Calculated properties

Zr$_{2}$CoGe (P2$_{1}$/m) / PBEsol / energy of formation -0.66 eV/atom
LiScI$_{4}$ (C2/m) / MS2 (remark: doubtful: it includes the strain energy of another functional's geometry) / energy of formation -1.45 eV/atom
Pb7Se6Te (C2/m) / r²SCAN+SOC (remark: doubtful: it includes the strain energy of another functional's geometry) / energy of formation -0.54 eV/atom
GeSi$_{2}$ (P2$_{1}$/m) / HSE06 / energy of formation 0.02 eV/atom
Sr3Zn3Cd2InGa6 (C2) / SOGGA11 (remark: doubtful: it includes the strain energy of another functional's geometry) / energy of formation -0.34 eV/atom
BiTeS (C2/m) / PET-OMAD-S (machine-learned potential) / energy of formation -0.24 eV/atom
CsYbI3 (Pnma) / MACE-MPA-0 (machine-learned potential) / energy of formation -1.78 eV/atom
La$_{2}$AgCu (Pmc2$_{1}$) / MACE-MPA-0 (machine-learned potential) / energy of formation -0.20 eV/atom
BaRhCu2 (R-3m) / HSE06 (remark: doubtful: it includes the strain energy of another functional's geometry) / energy of formation -0.12 eV/atom
RhAg8 (I4/mmm) / r²SCAN+SOC (remark: doubtful: it includes the strain energy of another functional's geometry) / energy of formation 0.08 eV/atom
V$_{4}$Cr$_{4}$Mo (Cm) / SevenNet-l3i5 (machine-learned potential) / energy of formation -0.11 eV/atom
Rh$_{2}$ZnIn$_{5}$ (P4$_{2}$/m) / vdW-DF3-opt2 (remark: doubtful: it includes the strain energy of another functional's geometry) / energy of formation -0.29 eV/atom
AgCd$_{2}$GaSe$_{4}$ (I$\bar{4}$2m) / HSE06 / energy of formation -0.67 eV/atom
Fe$_{3}$Pd$_{2}$ (P4/mmm) / SCAN (remark: doubtful: it includes the strain energy of another functional's geometry) / energy of formation -0.15 eV/atom
MoVS$_{3}$Se (Pm) / r²SCAN+D3(BJ)-ATM / energy of formation -0.97 eV/atom
Pt3GeBi5 (P31m) / PET-OMAD-S (machine-learned potential) / energy of formation -0.24 eV/atom